the reaction CH3C(C)CHC(C)CH3* → CH3C(C)CH* + CH3CC* on Ru(0001) | RPBE//rev-vdW-DF2 (remark: not checked against measurements) | reaction energy with each species adsorbed separately 0.40 eV
polar orthorhombic (Pca21) Hf0.5Zr0.5O2 with Y on 6.25% of the cation sites and F on 3.12% of the anion sites, stress-free, one quasi-random Hf15Zr15Y2O62F2 cell, single domain, axis 1 the long one and 3 along the polarization as counted from fluorite | PBEsol (remark: not checked against measurements) | e33 piezoelectric coefficient -1.36 C/m² | e31 piezoelectric coefficient -1.46 C/m² | e32 piezoelectric coefficient -1.52 C/m² | e15 piezoelectric coefficient -0.24 C/m² | e24 piezoelectric coefficient 0.70 C/m²
zinc-blende GeSi, Nb_Si, ordered model, charge -1, 2 unpaired electrons, no free-carrier scattering, 1e20 defects/cm³ | HSE06 (partly with r2SCAN force constants) + T-matrix and Boltzmann transport (remark: the same calculation in r2SCAN missed its lab check on dopants that give free carriers; leaves out scattering by the defect's spin or reorientation; from a small supercell, whose images affect the defect strongly; the real, disordered material conducts heat much less well) | lattice thermal conductivity at 300 K with defect scattering from the mass difference only 75.4 W m⁻¹ K⁻¹ | κL (300 K, defect IFC perturbation only) 49.6 W m⁻¹ K⁻¹
gas-phase EI fragmentation HfH2F + e⁻ → [HfH2]⁺ + F + 2e⁻ | PBE0-D3(BJ)//ωB97X-D3(BJ) (remark: not checked against measurements; a structure keeps a stray imaginary mode) | thermochemical threshold Eth(0 K) 14.02 eV
bare TiN(100) surface, Si atom (in Cl3Si; bonded to 3 Cl, and to Ti of the surface) of reacted SiCl4 (split into Cl3Si (on Ti) and Cl (on Ti)), coverage 0.86 per nm² | r2SCAN ΔSCF on r2SCAN+rVV10 geometries (remark: its lab check passed, but had no case like this; other products may be lower) | Si 2p3/2 binding energy (referenced to the Fermi level, calibrated to one measured line) 101.94 eV
adsorbed C2H5 on the Al/Co-terminated (110) surface of CoAl, 0.91 nm² cell | rev-vdW-DF2 (remark: not checked against measurements) | average formation energy per adsorbate with respect to CH4 and H2 gases, 7.7 adsorbates/nm² 1.50 eV | average formation energy per adsorbate with respect to CH4 and H2 gases, 8.8 adsorbates/nm² 1.74 eV
wurtzite GaN with Li on 12.5% of the cation sites and Ta on 12.5% of the cation sites, stress-free, one quasi-random Ga36Li6Ta6N48 cell | r²SCAN (remark: not checked against measurements; functionals disagree widely) | kt² 0.4 %
phosphosilicate glass with one P to eight Si (modelled as Si32P4O74), one triplet O2 molecule, at one cell's bottleneck, in a ring of 9 Si, 1 P and 10 O atoms, centred 1.44 Å from the nearest atom of the undisturbed glass, closest contact O to O 2.55 Å | r2SCAN+rVV10 (remark: not checked against measurements; the glass is a bond-switching model; the search can miss sites where the gas takes an electron or reacts) | energy barrier for permeation from the gas phase to the highest saddle point on the most favourable path through the glass 0.71 eV | percolation barrier for diffusion through the glass, measured from the deepest site 1.06 eV | ZPE correction to the permeation barrier 0.05 eV
perovskite SrTiO3 with 1 Al for Ti and 1 Nb for Ti in 4 formula units, lowest arrangement found, stress-free, space group P4/m, pseudocubic axes a ≤ b ≤ c, single domain at 0 K and fixed strain | LDA (remark: the same calculation in r2SCAN+rVV10 missed its lab check; functionals disagree over twofold along one direction; omits the quantum motion that keeps real SrTiO3 non-polar) | average static permittivity ⟨εs⟩ 87.4 | εa(0) 84.5 | static relative permittivity along the b axis 84.5 | static permittivity εc 93.3
O interstitial in amorphous In-Zn-O (In:Zn = 1:3), at a site where it rests at charge 0 as a peroxide ion, with O bonded to Zn at 1.98 Å, In at 2.13 Å, and O bonded to Zn at 1.95 Å, Zn at 2.16 Å, Zn at 2.19 Å | HSE06 (remark: a learned potential made the glass; not checked against measurements, and a related check on crystals missed; a single hole may be bound too weakly; one site in one model) | effective U of the defect -0.29 eV
gas-phase negative ion formation via e⁻ + ZrFCl → ZrCl⁻ + F | B2GP-PLYP-D3(BJ)//ωB97X-D3(BJ) (remark: not checked against measurements; spin-contaminated) | thermochemical threshold Eth(0 K) 5.81 eV
abstraction reaction MoO2Cl2 + SiCl3 → MoO2Cl + SiCl4 in the gas phase | PBE0-D3(BJ)//ωB97X-D3(BJ) (remark: the same calculation in ωB97M-V missed its lab check on transition metals' reaction enthalpies) | 298 K reaction enthalpy -34.6 kJ mol⁻¹